DFT results

CuPt-ordered GaInAs2 [R3m], (11-20) facet, 8.3-Å-thick slab; revTPSS; electron affinity: 3.88 eV
Janus SnSSe [P3m1], atomically thin sheet, 3L; LDA (remark: doubtful); electron affinity: 5.26 eV
BiSb3Se2Te4, atomically thin sheet; LDA; electron affinity: 4.79 eV
GeSi3 [P3m1], (11-20) facet, H-capped slab of thickness 5.8 Å; PBEsol; electron affinity: 3.06 eV
half-Heusler PtTiGe, (1 1 0) facet, 10.5-Å-thick slab; PBE; electron affinity: 4.11 eV
NbNaSeS [P-6m2], (11-20) facet, 8.5-Å-thick slab; LDA; electron affinity: 3.78 eV
Li4CaMgSi2 [R3m], (11-20) surface, 11.2 Å film; r²SCAN+D4; electron affinity: 3.31 eV
CsI3 [Pnma], (010) surface, 10.2 Å film; PBE0@PBE; electron affinity: 3.28 eV
delafossite CuLaO2 [R-3m], (11-20) facet, 3.9-Å-thick slab; PBE; electron affinity: 1.83 eV
ZrPtSe4 (zirconium platinum selenide), atomically thin sheet; HSE06@PBE; electron affinity: 4.62 eV
4H-SnS2, atomically thin sheet, 1L; r²SCAN+D3(BJ); electron affinity: 5.18 eV; vs expt.: SnS2 (P-3m1): electron affinity = 4.16 eV (single crystal, 300 K, slight surface contamination, possible band bending, XPS and IPES)
pyrite-type PtSb2 [Pa-3], (0 0 1) facet, 6.5-Å-thick slab; r2SCAN; electron affinity: 4.49 eV
GeBiSbTe3Se, sheet; LAK; electron affinity: 4.08 eV
cubic AlSb, (1 1 0) facet, 8.7-Å-thick slab; HSE06+D3(BJ); electron affinity: 3.98 eV; vs expt.: electron affinity = 3.6 eV (single crystal, (110) face, 300 K)
Ga4InAlP4As2 [Cm], (0 1 0) facet, 17.8-Å-thick slab; HSE06@PBE; electron affinity: 4.13 eV
BiSbSeTe2, neutral selenium vacancy (next to 1 Bi and 2 Sb) in a sheet, 20 atoms/cell; HSE06@PBE (remark: doubtful); electron affinity: 4.46 eV
monoclinic NaOH [P21/m], (010) surface, 5.1 Å film; r2SCAN; electron affinity: 1.36 eV
clausthalite (PbSe), (1 1 0) facet, 15.4-Å-thick slab; SCAN; electron affinity: 4.27 eV; vs expt.: PbSe (Fm-3m): electron affinity = 4.2 eV
NaCl-type SrO, (1 1 0) facet, 9.0-Å-thick slab; PBE; electron affinity: 1.40 eV; vs expt.: SrO (Fm-3m): electron affinity = 1 eV
LaYO3 (lanthanum yttrium oxide) [R32], (10-10) facet, 3.5-Å-thick slab; PBEsol; electron affinity: 1.73 eV
SnGeO4 [Cmmm], (1 0 0) facet, 12.9-Å-thick slab; PBEsol; electron affinity: 7.20 eV
TaVO5 (tantalum vanadium oxide) [Pmn21], (1 0 0) facet, 5.6-Å-thick slab; r2SCAN; electron affinity: 4.75 eV
Sc2AlN3 [I4/mmm], (001) surface, 19.6 Å film; r2SCAN; electron affinity: 2.69 eV
alpha-quartz GeO2 [P3221], (0001) surface, 9.5 Å film; PBEsol; electron affinity: 4.72 eV
InAlN2 (indium aluminum nitride) [R3m], (11-20) facet, 9.9-Å-thick slab; LDA; electron affinity: 4.43 eV
ZrTiO4 (zirconium titanium oxide) [Pc], (0 1 0) facet, 9.9-Å-thick slab; PBEsol; electron affinity: 3.97 eV
BVS4 [I-4], (1 0 0) facet, 10.1-Å-thick slab; r2SCAN; electron affinity: 5.29 eV
Ge4SSe3, atomically thin sheet; HSE06; electron affinity: 3.11 eV
SnOS [P213], (0 0 1) facet, 11.5-Å-thick slab; PBE; electron affinity: 5.14 eV
MgCd2O3 (magnesium cadmium oxide) [P3m1], (11-20) facet, 6.9-Å-thick slab; RPBE; electron affinity: 4.33 eV
zinc blende SiSn, (1 1 0) facet, H-capped slab of thickness 8.6 Å; RPBE; electron affinity: 3.17 eV
Sc4InN5 (scandium indium nitride) [Immm], (0 1 0) facet, 6.8-Å-thick slab; r2SCAN; electron affinity: 2.82 eV